Calculated properties

gaseous Si(NEtMe)(OMe)3, name: (ethylmethylamino)trimethoxysilane by G0W0@ωB97X-D3(BJ)//ωB97X-D3(BJ) (remark: not checked against measurements) → vertical ionization energy from occupied level 20 (counted from the HOMO, degenerate levels as one) 21.8 eV, vertical ionization energy from occupied level 21 (counted from the HOMO, degenerate levels as one) 22.3 eV, vertical ionization energy from occupied level 22 (counted from the HOMO, degenerate levels as one) 22.7 eV, vertical ionization energy from occupied level 23 (counted from the HOMO, degenerate levels as one) 23.9 eV, vertical ionization energy from occupied level 24 (counted from the HOMO, degenerate levels as one) 27.7 eV, vertical ionization energy from occupied level 25 (counted from the HOMO, degenerate levels as one) 30.8 eV